[r2SCAN+rVV10] N2H4 adsorbed on bare Rh(111), coverage 1.01 per nm², intact (remark: this method missed its lab check): energy of adsorption, negative when adsorption is favorable = -1.76 eV
[rev-vdW-DF2] HF adsorbed on the F-precovered (14.5 nm⁻²), Si-terminated (112) surface of tetragonal MoSi2, slab cell with a surface area of 1.24 nm² (remark: this method missed its lab check on clean surfaces; the surface itself rearranges; an adsorbed state may be short-lived; the layer has a lower arrangement that the search missed; may include a further rebuilding of the surface): E_ad (negative = bound) = -0.29 eV, weakening of adsorption relative to the clean surface (positive if weaker) = -0.03 eV